1. interstitial O near the interface of SiO2 on the polar faces of 4H-SiC, 7.2 Å inside 4H-SiC at interface 1 with SiO2 (Si face, (0001)), bonds to 1 C plus 2 Si in the +2 charge state and to 4 Si in the -2 charge state: HISS (remark: one site in one model; its depth differs with its charge; the same calculation in HSE06 missed its lab check) position of the +1/0 charge transition level relative to the valence-band maximum of 4H-SiC 0.68 eV